Computed values

B2 Mn1 Nd1 O8 (No. 2); r²SCAN+rVV10 (remark: 4f moments left out); magnetic moment per atom 0.00 μB/atom
Fe1 Ge1 Na2 S4 (No. 82); r2SCAN; site magnetic moment (max.) 3.30 μB; magnetization 0.25 T; energy advantage of parallel spin alignment over the best alternative arrangement 4 meV per magnetic atom
K2Nb5O9 (P4/mmm); r2SCAN; average volume per atom 12.9 Å³ per atom
Hf1 Ir1 (No. 157); r2SCAN; formation energy -0.94 eV atom⁻¹; vs expt.: Hf1 Ir1 (phase not stated): formation enthalpy = -196.1 kJ/mol (crystal structure not reported)